Calculated properties

In4Ga2P3As3 (space group Pm, monoclinic), neutral point defect In_Ga (next to 1 As and 3 P), 24-atom cell, from the pure elements / BLYP (remark: doubtful: it includes the strain energy of another functional's geometry) / defect formation energy 0.52 eV
ordered In0.125Al0.875N (space group Pm, monoclinic), neutral point defect V_N (site 5 of 8), 32-atom cell, from the pure elements / DFT (r2SCAN) / defect formation energy 6.18 eV
ordered InP0.625Sb0.375 (space group Cm, monoclinic), neutral point defect Li_i, 32-atom cell, from the pure elements / DFT (r2SCAN) (remark: doubtful) / defect formation energy -0.22 eV
CaAuAl (space group Pnma), neutral Al-on-Ca antisite, 24-atom cell, from the pure elements / DFT (r2SCAN) / defect formation energy 1.71 eV